## diamond cubic Si, Ba substitutional, defect charge +1, spin moment 1 μB, off-site Ba configuration, scattering by free carriers excluded
HSE06 (partly with r²SCAN force constants) + T-matrix and Boltzmann transport results
remark: the same calculation in r2SCAN missed its lab check on dopants that give free carriers; leaves out scattering by the defect's spin or reorientation; rough, as it's largely extrapolated to long waves; from a small supercell, whose images affect the defect strongly; rough, as an atom is too loosely held to be harmonic
lattice thermal conductivity at 300 K for a defect concentration of 1 × 10²¹ cm⁻³: 8.28 W m-1 K-1

## (Mg, Zr)-codoped AlN in the rocksalt structure (25% and 25% of cation sites, respectively), 0 GPa, Al24Mg12Zr12N48 quasirandom supercell, single configuration
DFT (PBEsol) results
remark: the same calculation in r2SCAN+rVV10 missed its lab check
relative energy with respect to the wurtzite phase: 51.5 meV per formula unit

## reaction NH3* + F* → NH2* + HF* on Al/Cu-terminated η2-CuAl(001) (axes b < c < a)
rev-vdW-DF2 results
breaking N-H bond distance at the TS: 1.97 Å
H–F distance in the transition state, forming bond: 0.97 Å
ν_imag of the transition state (magnitude, slab frozen): 161 cm^-1
net QTAIM charge on the adsorbate in the transition state: -0.96 e
ZPE correction to the forward barrier: -0.09 eV

## Ge (Fd-3m) with Be on 1.56% of the Ge sites (6.8×10²⁰ cm⁻³), periodic array of neutral dopants, at the undoped r2SCAN lattice, no spin-orbit coupling, conduction band edge taken at L
TASK on r²SCAN geometries results
remark: not checked against measurements
Fermi velocity relative to that of the undoped band, corrected for supercell zone folding: 0.99
spectral weight of the unfolded band at the Fermi surface: 93 %
Be-derived fraction of the band at the Fermi level EF: 2.3 %
site-projected band weight at the Fermi surface (replaced atom, before doping): 1.6 %

## Ba-doped antipolar orthorhombic Pbca ZrO2 with 6.25% Ba on the cation sites and 3.12% charge-compensating O vacancies on the O sites, lattice-matched to the polar phase's (111) plane under -2% biaxial strain, own minimum-energy orientation, cation disorder from a single Zr30Ba2O62 SQS
HSE06 on r²SCAN+rVV10 geometries results
remark: not checked against measurements
relative energy (polar Pca2_1 film = 0): -30.1 meV per formula unit

## Mo in Im-3m, No. 229, cleavage along a (100) plane doped with Rh at Mo sites, 2.52 Rh atoms/nm² (1 per 4 primitive surface cells), charge-neutral supercell, cleaved between atomic layers 1.58 Å apart
PBEsol on rescaled r²SCAN geometries results
remark: not checked against measurements; may be of another magnetic state
change in unrelaxed cleavage energy per Rh atom with respect to the pristine crystal: -1.80 eV
maximum traction under rigid separation (estimated at the r2SCAN peak-traction opening): 38.6 GPa
relative change in cohesive strength vs. the pure crystal (estimated at the r2SCAN peak-stress separation): -8.6 %

## interstitial carbon close to the interface of SiO2 with the (11-20) face of 4H-SiC, 4.6 Å deep in a-SiO2 from interface 2, coordination 1 O + 1 Si (q = +2), 1 O + 2 Si (q = -2)
DFT (r2SCAN) results
remark: one site in one model; includes a wider rearrangement of the stack; not converged with the cell's size; the same calculation in HSE06 missed its lab check
ε(0/-1) − E_VBM, 4H-SiC: 2.12 eV

## BeTe in F-43m, cleavage on the (111) plane, with a stepped cut in a cell of 8.01 × 8.01 Å at 60°
r²SCAN+rVV10 on r²SCAN geometries results
remark: not checked against measurements; may depend on the slab's thickness
relaxed work of separation W_sep for the lowest-energy structure found with r2SCAN (both surfaces combined): 1.501 J m⁻²

## amorphous GeSe2, reaction Se-Se + H2S → Se-SH + H-Se of one molecule with one Se-Se bond, at one 2.36 Å bond picked as typical, with the attacked Se bonded to 1 Se and 1 Ge, and the leaving Se to 1 Ge and 1 Se at an angle of 98° to the bond
transition-state theory on r²SCAN+rVV10 results
remark: not checked against measurements; a learned potential made the glass; other bonds change too; may be several orders of magnitude too high; the highest of 2 saddles; no tunnelling or back reaction
log10 of the rate constant in s⁻¹ from the pre-reaction complex at 25 °C: -20.3
log10 of the reaction rate per bond in s⁻¹ at 25 °C, in equilibrium with the gas at 1 bar: -24.8

## MoCl5 on Si-terminated tetragonal MoSi2(112) with 3.2 N(CH3)2 nm⁻² preadsorbed, cell cross-section 1.24 nm^2
RPBE//rev-vdW-DF2 results
remark: the same calculation in rev-vdW-DF2 missed its lab check on clean surfaces
adsorption energy E_ads (negative = bound): 0.18 eV

## wurtzite AlN, complex formed by Ti substituting for Al and Ga substituting for Al, charge 0, spin 1/2, about C1 symmetry, nucleus: Al with 4 N at 1.86 to 1.90 Å, 3.17 Å from the atom with the most spin
r²SCAN on HSE06 geometries results
remark: the isotropic part lacks core polarization
²⁷Al Fermi contact coupling A_iso: 17.2 MHz
²⁷Al dipolar hyperfine coupling b (A∥ = a_iso + 2b): 1.22 MHz

## reaction Ru(C6H6)(chd)* → Ru(C6H6)* + chd* on Al-terminated RuAl(100) precovered with 4.3 C2H5 per nm², 1.61 nm² cell, chd: 1,3-cyclohexadiene
harmonic transition-state theory on r²SCAN+rVV10//rev-vdW-DF2 results
remark: the same calculation in rev-vdW-DF2 missed its lab check on clean surfaces' barriers; only an estimate, as no saddle converged; may be too fast, as any rise to the separated fragments isn't counted
log10 of the rate constant of the forward reaction in s⁻¹ at 200 °C: -47.2
log10 of the rate constant of the forward reaction in s⁻¹ at 300 °C: -37.1
log10 of the rate constant of the forward reaction in s⁻¹ at 400 °C: -30.0
log₁₀ of the reaction probability per gas-surface collision at 300 °C, without blocking by the layer: -49.4

## clean Ru(0001) surface, gain peak (mostly the umbrella of CH3 bonded to Ru and Si) in the infrared difference spectrum (after less before, reacting groups only, field normal to the surface, 20 cm-1 line width) of the step SiHMe3 → SiMe3* + H*, supercell cross-section 1.0 nm²
r²SCAN+rVV10 results
remark: not checked against measurements; the product may have lower forms
IR intensity gained per cell (single-line equivalent at equal height): 2.6 km/mol

## clean W(110) surface, band of the Hf-Cl stretch of Cl bonded to Hf (one mode per cell) at the reacting site after the step HfCl4 → HfCl3* + Cl*, supercell cross-section 1.1 nm²
r²SCAN+rVV10 results
remark: the product may have lower forms
mean bond length ⟨r⟩ of the stretching bonds: 2.335 Å
Cartesian harmonic force constant k coupling the two atoms along their bond: 13.4 eV/Å²

## shorted FeCAP made of (111)-oriented Pca21 ZrO2 and Ru(0001) electrodes, 6 cation planes thick, hcp Ru strained to fit the film, abrupt single-domain model, polarization counted from cubic fluorite, with 1/2 O added and 1/2 H added for each outermost cation at its top interface, polarized away from the top interface
r²SCAN+rVV10 results
remark: not checked against measurements; includes any change in the interface's reconstruction
ΔEOH relative to the stoichiometric interface, O2 and H2 references at 0 K, uncorrected: -2.79 eV per OH added

## wurtzite GaN in P63mc, No. 186, complex formed by a vacant N site and P substituting for N, N↑ − N↓ equivalent to 0 μB at q = +3 and 1 μB at q = +2
DD-r²SCAN results
remark: one charge is never the lowest (negative U); such values missed their lab check
Franck–Condon shift dFC in charge state +3, from the geometry of charge state +2: 0.84 eV
Huang–Rhys factor S for relaxation in charge state +3 from the geometry of charge state +2: 39
ħω_eff, charge state q = +3, along the +3/+2 configuration coordinate: 19 meV
Franck–Condon shift dFC in charge state +2, from the geometry of charge state +3: 0.93 eV
Huang–Rhys factor S for relaxation in charge state +2 from the geometry of charge state +3: 39
ħω_eff, charge state q = +2, along the +3/+2 configuration coordinate: 21 meV

## wurtzite BeO in P63mc, No. 186, complex formed by F substituting for O and B substituting for Be, charge -2, C1 symmetry, atom: the defect's F, with 3 Be as neighbours
DFT (r2SCAN) results
Einstein frequency along the stiffest axis (all other atoms fixed): 557 cm^-1
Einstein wavenumber along the intermediate principal axis (all other atoms fixed): 404 cm^-1
Einstein wavenumber along the softest principal axis (all other atoms fixed): 386 cm^-1

## SiHMe3 adsorbed on bare GaAs(110), adsorbed without dissociation, 0.74/nm²
RPBE-D3//r²SCAN+rVV10 results
remark: the same calculation in r2SCAN+rVV10 missed its lab check
adsorption energy (negative if bound): -0.56 eV

## H2* → 2 H* on Al-terminated Al3Ta(110) with 17.2 Al atoms per nm² preadsorbed, cell cross-section 1.4 nm^2
harmonic transition-state theory on rev-vdW-DF2 results
remark: this method missed its lab check on clean surfaces' barriers
log10 of the reverse rate constant in s⁻¹ at 300 °C, per site at unit coverages: 4.8
log10 of the reaction probability per gas-surface collision at 300 °C: -10.3

## c-[CCH2CH2CHCHCH2CH2CH]* + O* → c-[CCH2CH2CHCHCH2CHCH]* + OH* on Rh(100)
harmonic transition-state theory on RPBE//rev-vdW-DF2 results
lg(kf/s⁻¹) at 200 °C, site-normalised, unit coverages: 1.7
lg(kf/s⁻¹) at 300 °C, site-normalised, unit coverages: 3.6
lg(kf/s⁻¹) at 400 °C, site-normalised, unit coverages: 4.9
log10 of the reverse rate constant in s⁻¹ at 300 °C, per site at unit coverages: -1.4

## α-cristobalite SiO2(101) with 4.9 single silanols per nm², band of the Hf-O stretch of O bonded to Hf and Zr (mixed with the Zr-O stretch of O bonded to Hf and Zr; one mode per cell) at the reacting site after the step Zr-O-H* + HfCl4 → Zr-O-HfCl3* + HCl (earlier: ZrCl4 binds at O-H and loses Cl as HCl, then H2O replaces the grafted group's Cl with OH, releasing HCl (three times)), 1.6 nm² cell
rev-vdW-DF2 results
remark: the product may have lower forms
mean bond length ⟨r⟩ of the stretching bonds: 1.965 Å

## amorphous Ga-Zn-O with Ga:Zn = 1:1, Ga atom (bonded to 4 O at 1.85 to 1.89 Å), quenched sample no. 8, free of defects
LAK on r²SCAN geometries results
remark: such values missed their lab check; a learned potential made the glass
⁷¹Ga C_Q: 8.5 MHz

## YAl3N4 in Cm, No. 8, Pt substituting for Y, ordered alloy
hybrid DFT (HSE06) results
zero-phonon line for hole capture in charge state -1: 2.03 eV
lattice relaxation energy for hole capture by the -1 charge state: 0.62 eV
avg. phonon energy (h⁺ capture at q = -1): 59 meV
Huang–Rhys factor (lower bound) for hole capture in the -1 charge state: 10.5
classical hole capture barrier from the configuration coordinate diagram (initial charge -1): 0.81 eV
luminescence band maximum for radiative capture of a hole by the defect with charge -1: 1.42 eV

## bare β-Ga2O3(010), surface Ga atom (bonded to 3 O, and to N of the adsorbate; level with the adsorbate-free surface's top heavy atom; Ga-O 1.78 to 1.88 Å, Ga-adsorbate N 2.05 Å) beside reacted SiMe2(NMe2)2 (split into C4H12NSi (on Ga and O) and C2H6N (on Ga)), coverage 0.73 per nm²
HSE06 ΔSCF on r²SCAN+rVV10 geometries results
remark: its lab check passed, but had no case like this; the surface is metastable, as it has a lower form; other products may be lower
gallium 2p3/2 core-electron binding energy shift (ΔCEBE) from the same level in the substrate: -0.21 eV

## zinc-blende ZnSe, complex formed by a vacant Se site and a vacant Se site, lowest-energy configuration for each charge state
hybrid DFT (HSE06) results
remark: not checked against measurements
lowest eigenvalue of the elastic dipole tensor in charge state +2, with the Fermi level at the VBM (positive for lattice expansion): -1.1 eV
intermediate principal value of the elastic dipole tensor (positive = expansive) for charge state +2, Fermi level at the VBM: 5.4 eV
maximum eigenvalue of the elastic dipole tensor Pij for q = +2 and EF = E_VBM (positive = expansive): 6.4 eV

## 4H-SiC, complex formed by Ga substituting for Si and Be substituting for Si, 4H polytype, charge 0, spin 1/2, on the hexagonal site of Si and the hexagonal site of Si, about C1 symmetry, nucleus: C with 1 Be at 1.83 Å, 2 Si at 1.84 to 1.86 Å and 1 Ga at 2.09 Å, 3.1 Å from the atom with the most spin
PBEsol on HSE06 geometries results
remark: not fully relaxed; probably depends on the cell's size
¹³C isotropic hyperfine parameter a_iso: 5.69 MHz
b(¹³C) (where A∥ = a + 2b): 5.76 MHz
atomic spin population (Voronoi partitioning): 0.057 electrons

## the reaction AlCl2F* → AlCl2* + F* on Al-terminated NiAl(100)
r²SCAN+rVV10//rev-vdW-DF2 results
remark: this method puts whole depositions too far uphill
ΔEr (each adsorbed species calculated separately): 0.21 eV

## amorphous In-Ga-O with In:Ga = 1:1, Ga atom (neighbours O at 1.86, 1.90, 1.99 and 2.11 Å; nearest metal Ga at 2.92 Å; 1.92 Å from the defect) with the most spin in its sphere at an O vacancy with one H 3.1 Å away (charge 0; as H on metal; the missing O was bonded to 1 In and 2 Ga; the metals nearest to the vacant site are Ga at 1.9 Å, Ga at 2.2 Å, In at 2.2 Å, Ga at 2.6 Å and Ga at 3.5 Å)
LAK on r²SCAN geometries results
remark: a learned potential made the glass; it may ionize in a larger cell; this form is never the stable one in HSE06
s-projected atomic spin population (PAW sphere): 0.100 electrons
p-projected spin density integrated over the atomic PAW sphere: 0.087 electrons
d-orbital spin population in the atom's PAW sphere: 0.003 electrons

## peroxyacetic acid oxidation of the Si-Si bond in SiF3-Si(GeH3)3, a cluster model of SiGe, in water, extra explicit H2O: 3, etchant: 1 mol/L, reaction type: multistep oxidation
LC-ωPBE-D3(BJ)/SMD//B3LYP-D4 results
remark: this method missed its lab check; the change with temperature is unreliable
log10 of the Eyring rate constant per bond (s⁻¹) at 80 °C and 1 M etchant: 1.8

## amorphous In-Zn-O with In:Zn = 5:1, O atom (bonded to 2 In and 2 Zn; 3.72 Å from the defect) at an O vacancy holding one H (charge -1; as H on metal; the missing O was bonded to 3 In; nearest metals In at 1.9 Å, In at 2.0 Å, In at 3.4 Å, In at 3.5 Å and Zn at 3.5 Å)
LAK on r²SCAN geometries results
remark: such values missed their lab check; a learned potential made the glass; it may ionize in a larger cell; metals trap two of the electrons, and in HSE06 such forms are almost never as stable as charge +1
C_Q (e²qQ/h) of ¹⁷O: 3.42 MHz

## Ni substituting for Rh at the Σ3 (112)[1-10] symmetric tilt grain boundary in CsCl-type RhAl, one solute atom per 0.87 nm²
RPBE results
remark: not checked against measurements
minimum segregation energy over all sites, relative to a substitutional site in bulk RhAl (negative if bound): -0.36 eV

## HfO2:Gd (Pca2₁, 6.25% cation-site substitution, 1.56% of O sites vacant for charge balance), lattice-matched to the polar phase's (001) plane under +3% biaxial strain, own minimum-energy orientation, cation disorder from a single Hf30Gd2O63 SQS
DFT (r2SCAN) results
remark: not checked against measurements
minimum pseudocubic lattice parameter: 4.981 Å
middle pseudocubic lattice parameter: 5.201 Å
longest pseudocubic lattice constant: 5.425 Å